Simulation summary

compound & space group & system & method & result \\
\hline
tetragonal BiIn2Te & P4/mmm, tetragonal & - & r²SCAN+SOC & V/N 30.7 Å³/atom \\
tetragonal HgInPd10Se2 & I4/mmm, tetragonal & biaxial ε∥ = +1%, (001) plane & PBEsol & density of electronic states g(E) within roughly 0.4 eV on either side of the Fermi level 0.370 states/eV per atom; strain energy 1.312 meV atom⁻¹; average in-plane stress (tensile positive) 1.563 GPa \\
tetragonal Ba6Bi3N2 & I4/mmm, tetragonal & uniaxially strained by +1% along [110] & r2SCAN & lattice parameter a 5.407 Å; lattice constant c 28.54 Å; ρ 5.886 g cm⁻³; average nearest-neighbor distance ⟨dNN⟩ 2.909 Å; minimum first-shell coordination distance d_min of Bi 3.644 Å; largest Bi–ligand distance in the first coordination shell 4.308 Å \\
monoclinic AsClSe & P2_1/m, monoclinic & - & rev-vdW-DF2 & K0 25 GPa \\
triclinic BrCl3CrO & P1, triclinic & with the lattice vectors of MoOBrCl3 & MVS & density of electronic states g(E) within roughly 0.4 eV on either side of the Fermi level 0.362 states/eV per atom; degree of spin polarisation around EF 58.27 %; maximum local spin moment 0.698 Bohr magnetons \\
monoclinic Rb2S4SbSc & P2/m, monoclinic & - & r2SCAN & average S-site bond length (3 nearest neighbors) 2.703 Å \\
Sr2ZrO2S2 & I4/mmm & - & SevenNet-0 (machine-learned potential) & lowest zone-center optical phonon frequency (negative if imaginary) 76.81 cm^-1 \\
rhombohedral Al6GaP6Sb & R3m, rhombohedral & - & PET-OMAD-S (machine-learned potential) & G_VRH 37.46 GPa; polycrystalline Young's modulus (Hill) 96.59 GPa; C11 130.9 GPa; C12 53.69 GPa; C13 42.07 GPa; C33 150.3 GPa \\